DFT results

compound, space group, system, functional, remark, result
single N adatom on clean NiSi(010) (Pnma setting with b as the shortest axis), -, -, r2SCAN+rVV10, "the thin slab distorts; the surface is metastable, as it has a lower form", "distance to the closest Si atom at the energetically most favorable site 1.73 Å; vertical distance above the outermost atom of the clean surface, at the minimum-energy site 0.51 Å; q_Bader at the most stable adsorption site -2.01 e; absolute Hirshfeld spin moment of the adatom at its most stable site 0.00 μ_B"
CH3CH2CH2CH* → CH3CH2CH2C* + H* on θ-CuAl2(101) (Al/Cu-terminated), -, -, rev-vdW-DF2, not checked against measurements, "energy change of the surface reaction, each species adsorbed on its own 0.41 eV"
monoclinic HfO2, P21/c, "Al on Hf's site next to Nb on Hf's site, charge -1, spin 1/2, about C1 symmetry, nucleus: Al with 6 O at 1.85 to 2.11 Å, part of the defect, 3.77 Å from the atom with the most spin", PBEsol on HSE06 geometries, -, ²⁷Al C_Q -3.01 MHz; Voronoi spin population of the atom 0.001 electrons
amorphous In-Zn-O with In:Zn = 1:1, -, "Zn atom (bonded to 4 O; 3.42 Å from the defect) at interstitial H (charge -1; as H on metal; nearest metals Zn at 1.6 Å, In at 2.0 Å, Zn at 2.4 Å, Zn at 2.7 Å and Zn at 3.1 Å)", r2SCAN, "not checked against measurements; a learned potential made the glass; usually not the lowest form at this charge; includes a lasting rearrangement of the glass; without the cell's charged background, about 0.2 eV higher per unit of positive charge; with the core hole its sign may differ", initial-state Zn 1s core-level binding energy shift relative to the Zn average in the defect-free film -0.47 eV; initial-state Zn 1s core-level shift (CLS) from the same atom's binding energy in the pristine structure 0.03 eV
the transition state of the gas-phase protolysis SiF2(OH)2 + H2O → SiF(OH)3 + HF, -, singlet path, ωB97X-D3(BJ), -, magnitude of ν_imag 536 cm⁻¹; q_Hirshfeld (first reactant fragment) -0.21 e
"low-density a-InGaZnO4 containing one V_O, ρ = 5.53 g cm⁻³", -, 168-atom sample no. 1, HISS + transition-state theory with r2SCAN prefactors, a learned potential made the glass; not checked against measurements, "log10 of the defect diffusivity in cm²/s, charge +2, 100 °C -23.5; log10 of the defect diffusivity in cm²/s, charge +2, 200 °C -18.7"
non-polar orthorhombic (Pbcn) HfO2 with C on 1.56% of the anion sites and compensating vacancies on 1.56% of the O sites, -, "stress-free, Hf32CO62 cell", PBEsol, not checked against measurements, relative energy with respect to the ferroelectric Pca2_1 phase 83.6 meV per formula unit
amorphous In2O3, -, "O atom (bonded to 3 In; 3.33 Å from the defect) at interstitial H (charge -1; as a hydroxyl; nearest metals In at 2.6 Å, In at 2.7 Å, In at 2.8 Å, In at 3.5 Å and In at 3.6 Å)", HSE06 on r2SCAN geometries, "such values missed their lab check; a learned potential made the glass; the structure isn't a minimum in HSE06; it may ionize in a larger cell; metals trap two of the electrons, and in HSE06 such forms are almost never as stable as charge +1; includes a lasting rearrangement of the glass", ¹⁷O QCC (C_Q) 5.21 MHz
CH3OH* → CH3O* + H* on Ir(111) precovered with 3.9 CO/nm², -, 1.03 nm² cell, optB88-vdW//rev-vdW-DF2, the same calculation in rev-vdW-DF2 missed its lab check on clean surfaces' barriers, "reaction barrier measured from the adsorbed reactant 0.77 eV; reverse activation energy relative to the separately adsorbed products 0.47 eV; transition-state destabilisation relative to the clean surface, both energies referenced to the gas (positive = less stable) 0.15 eV"
anatase TiO2 (I41/amd) with Ce on 6.25% of the Ti sites (1.8×10²¹ cm⁻³), -, "periodic array of neutral dopants, at the undoped r2SCAN lattice, no spin-orbit coupling", HSE06 on r2SCAN geometries, not checked against measurements, "VBM energy of the doped crystal relative to the pristine VBM, after alignment at the host cores -0.042 eV; unfolded weight at the valence band edge E_v 92 %; VBM weight on Ce 2.5 %; shift of the conduction band minimum on doping, referenced to the host atomic cores 0.022 eV; unfolded weight at the conduction band edge E_c 86 %; Ce-projected weight of the conduction-band edge 0.3 %"
TiN(111)/monoclinic HfO2(001)/TiN(111) capacitor, -, O atom (bonded to 3 Hf at 2.02 to 2.20 Å; 2.4 Å from the defect's centre; 3.2 Å into the monoclinic HfO2(001) from the electrode's outer plane) at an O vacancy (0.9 Å outside the electrode's outer plane) in a stack, r2SCAN ΔSCF, atoms' shifts narrowly missed their lab check; one small model of the interface; the shift's zero is unsure by a few tenths of an eV, oxygen 1s core-electron binding energy relative to its average between 3 and 5.5 Å from the metal in defect-free monoclinic HfO2(001) -0.30 eV
"Ga-site-doped InGaZnO4 (R3m, Nb/(Nb + Ga) = 4 at.%, N_Nb = 4.9×10²⁰ cm⁻³)", -, "crystal with Ga and Zn in separate layers, periodic array of neutral dopants, at the undoped r2SCAN lattice, site symmetry m, no spin-orbit coupling", TASK on r2SCAN geometries, the same calculation in HSE06 missed its lab check; the Fermi level is uncertain, Fermi level with the valence band maximum set to zero 3.700 eV; absorption-edge blueshift 1.038 eV